r2SCAN+rVV10 gives a neutral hafnium monovacancy (next to 6 C) in Hf$_4$BC$_3$ in Pm-3m (32 atoms/cell) a density of states within about 0.4 eV of the Fermi level of 0.344 states/eV per atom. DFT (PBEsol) predicts that FePt2Mn in Cmmm has a net moment of 1.62 μB per atom. r2SCAN meta-GGA predicts that a neutral nickel antisite on the germanium site (6-fold site) in Ni$_7$Y$_3$Ge$_4$ in C2/m (28 atoms/cell) has a mean outward shift of the defect site's first shell of neighbours of 0.006 Å and a largest shift of a host atom of 0.161 Å. HSE06 hybrid DFT gives In5AlNP5 in P1 a theoretical widest gap near the Fermi level of 0.215 eV and a theoretical gap between filled and empty levels of 0.215 eV. r2SCAN meta-GGA gives a neutral calcium monovacancy in CaKRbH$_4$ in I4mm (35-atom simulation cell, with respect to the elemental phases) a defect formation energy of 7.24 eV. r2SCAN+SOC gives a (100)-oriented surface of SnSrS$_2$F in P4/nmm (film 3.9 angstroms in thickness) a density of states within about 0.2 eV of the Fermi level of 0.684 states/eV per atom. DFT-LDA predicts that a (100)-oriented surface of GaNiV$_4$ in Cmmm (film 9.8 angstroms in thickness) has a density of states within about 0.2 eV of the Fermi level of 1.077 states/eV per atom. DFT-LDA gives Ge$_2$BiNbO$_6$ in P1 a theoretical band gap of 1.89 eV. PET-OMat-S (machine-learned potential) gives SrNiSnPb2 in I4mm a volume of 27.2 Å³ per atom. SevenNet-l3i5+D3(BJ) (machine-learned potential) predicts that B$_7$N$_4$P$_3$ in Imm2 (remark: doubtful: it relaxed to a cell whose proportions differ from the given one's by over 8%) has a bulk modulus of 255 GPa. HSEsol gives a free-standing 2D crystal of Ga$_6$Te$_5$Se in Cm (1L) a theoretical band gap of 2.10 eV. SCAN gives Sb$_2$AsS$_2$ in C2/m a theoretical widest gap near the Fermi level of 0.305 eV and a theoretical gap between filled and empty levels of 0.305 eV. DFT (PBEsol) gives Be6NiZn in R-3m an energy of formation of -0.09 eV per atom. HSE12s gives a substitutional hafnium impurity at the yttrium site in AlScYMg in F-43m (1 out of 8) a density of states within about 0.4 eV of the Fermi level of 0.515 states/eV per atom. DFT (PBEsol) predicts that AuAg$_2$Pt$_3$Mg$_6$Ba$_3$ in Fmm2 has an energy of formation of -0.53 eV per atom. DFT (PBEsol) gives the (001) surface of MnGaSn in I4/mmm (12.2 Å film) a density of states within about 0.2 eV of the Fermi level of 0.731 states/eV per atom, a spin polarisation near the Fermi level of 23.02 % and a largest spin moment on one atom of 2.309 μB.